* clean W(100) surface, one impact of a neutral 15 eV He atom, incident along the normal, on a line that passes 1.36 Å from W at the top and 1.23 Å from W 1.5 Å below the top, slab at 0 K: r2SCAN molecular dynamics (remark: one trajectory, not a mean) residual kinetic energy of the retained atoms when the run ends at 114 fs 0.80 eV, potential energy change at the end of the simulation (114 fs) 0.67 eV, time-integrated power lost through damping to the surrounding solid at the end of the 114 fs trajectory 0.07 eV
* bare Pt(111), one impact of a neutral 4 eV Xe atom, incident at 45° from the normal, on a line that passes 1.09 Å from Pt at the top and 1.00 Å from Pt at the top, slab at 0 K: r2SCAN molecular dynamics (remark: one trajectory, not a mean) residual kinetic energy of the retained atoms when the run ends at 449 fs 0.57 eV, potential energy change at the end of the simulation (449 fs) 0.75 eV, time-integrated power lost through damping to the surrounding solid at the end of the 449 fs trajectory 0.40 eV
* clean Si(100) surface with the p(2×2) buckled-dimer reconstruction, one impact of a neutral 50 eV Ar atom, incident along the normal, aimed at a point 0.1 Å from the middle of the widest gap between the top atoms, on a line that passes 2.00 Å from Si 1.4 Å below the top and 0.10 Å from Si 2.7 Å below the top, slab at 0 K: r2SCAN molecular dynamics (remark: the slab is thin for this impact; one trajectory, not a mean) residual kinetic energy of the retained atoms when the run ends at 690 fs 1.96 eV, potential energy change at the end of the simulation (690 fs) 10.02 eV, time-integrated power lost through damping to the surrounding solid at the end of the 690 fs trajectory 11.13 eV